PBE0 gives alpha-SeO2 a theoretical direct gap Eg^dir of 6.36 eV.
PBE gives sanmartinite (ZnWO4) (remark: the highest polar mode's) a transverse optical phonon frequency at the Γ point of 823 cm-1.